First-principles data

According to DFT (r2SCAN), a tin-on-gallium substitution in GaSr4Si3 in No. 25 (sublattice concentration 1/4) has an a-axis length of 4.160 Å, a lattice parameter b of 4.826 Å, a c of 11.48 Å, a ⟨dNN⟩ (dopant site, 2-fold coordination) of 2.683 Å and a relative variation of the volume per atom of 0.812 %.
According to r2SCAN+rVV10, Zn3Sc2O6 in No. 160 has a calculated largest spacing between adjacent energy levels near the Fermi level of 2.473 eV and a calculated highest occupied to lowest unoccupied eigenvalue gap of 2.473 eV.
At the hybrid DFT (HSE06) level, a neutral Mo-on-Se antisite (next to 4 Mo) in YMo6Se8 in R-3 (30-atom cell, from the pure elements) (remark: doubtful: it includes the strain energy of another functional's geometry) shows an energy of formation of 4.28 eV.
According to r2SCAN+SOC, a neutral Pt-on-Au antisite in Sc3Pt2Au in P4/mmm (24-atom cell, from the pure elements) has an energy of formation of -0.64 eV.
At the hybrid DFT (HSE06) level, a (100) slab of SnAg2S2Te in No. 36 (film thickness 18.4 Å) shows a calculated Eg (direct) of 1.630 eV.
At the r2SCAN+rVV10 level, a neutral germanium-on-selenium antisite in PtGeS2Se in No. 12 (30-atom host supercell) shows a mean radial displacement of the defect's first coordination shell (positive outward) of 0.136 Å and a maximum host-atom displacement Δr_max of 0.250 Å.
At the DFT (PBEsol) level, a boron-on-silicon substitution (next to 2 Ge and 2 Si) in Ge2Si in No. 5 (sublattice concentration 1/16) shows a calculated largest spacing between adjacent energy levels near the Fermi level of 0.617 eV and a calculated highest occupied to lowest unoccupied eigenvalue gap of 0.000 eV.
According to WC, a (11-20) slab of AuBa2N in No. 166 (film thickness 10.0 Å) has an electron affinity (EA) of 1.76 eV.
According to r2SCAN+D3(BJ)-ATM, PtK2Te2 in No. 12 has a calculated largest spacing between adjacent energy levels near the Fermi level of 1.016 eV and a calculated highest occupied to lowest unoccupied eigenvalue gap of 1.016 eV.
According to BLYP, the (001) surface of CaLaSi2 in Cmcm (9.8 Å film) (remark: doubtful: it includes the strain energy of another functional's geometry) has a γ_surf of 0.74 J/m².
At the HSEsol level, a slab cut parallel to the (110) plane of Fe4Ge (thickness: approx. 9 Å) shows a DOS within ~0.2 eV of EF of 0.385 states/eV per atom, a DOS spin polarization near EF of -23.00 % and a maximum atom-resolved spin moment of 3.143 μ_B.
According to DFT (LDA), Hf2ZrRu3Co3Al3 in Imm2 has a DOS within ~0.4 eV of EF of 0.288 states/eV per atom.
At the optB88-vdW level, a (11-20) slab of HgGe2S2 in No. 166 (film thickness 3.6 Å) shows an electron affinity (EA) of 4.50 eV.
According to BEEF-vdW, Hf2MnFe3 in R-3m has a magnetic moment of 0.94 μB/atom.
According to DFT (PBEsol), NiRu3Zr2Ge3 in No. 38 has a ΔEf of -0.54 eV per atom.
At the DFT (LDA) level, a (100) slab of HgPdTl2Cl6 in No. 12 (film thickness 10.3 Å) shows an electron affinity (EA) of 4.67 eV.